DFT results

hexagonal MoS2(0001)/Ba3P2O8(0001) interface
functional: r²SCAN+rVV10
work of separation: 0.328 J/m²
shortest distance across: 3.53 Å
interface dipole: 0.474 eV

interface of Ga0.25In0.75As with GaSb on InAs0.875P0.125(001)
functional: HSE06 + spin-orbit coupling
electron barrier from the first layer into the second: 0.910 eV
hole barrier from the first layer into the second: -0.572 eV
calculated first layer's gap: 0.288 eV
calculated second layer's gap: 0.627 eV

Pb on Ga2AsSb(001)
functional: DFT-r2SCAN
interface energy: 0.507 J/m²

interface of Al0.9375In0.0625N with AlN on AlN(10−10)
functional: HSE06 + spin-orbit coupling
electron barrier from the first layer into the second: 0.458 eV
calculated first layer's gap: 5.04 eV
calculated second layer's gap: 5.64 eV

NdSe(100)/CdSiAs2(101) interface
functional: r²SCAN+rVV10
shortest distance across: 2.89 Å
interface dipole: -1.99 eV

vertical W0.25Mo0.75S2/PtTeSe heterostructure of monolayers
functional: r²SCAN+rVV10
binding energy: 16.1 meV/Å²
spacing: 3.38 Å
interface dipole: -0.0423 eV

cubic ZnS(110)/Nb2O5(100) heterojunction
functional: r²SCAN+rVV10 with HSE06 band edges
valence offset (film less substrate): 2.21 eV
conduction offset (film less substrate): 1.51 eV

Al(100)/ZnGa2O4(100) contact, fit 4
functional: r²SCAN+rVV10 with HSE06 band edges
remark: this method failed a lab check: a barrier's change between two metals on one substrate
electron barrier: 0.179 eV
hole barrier: 4.24 eV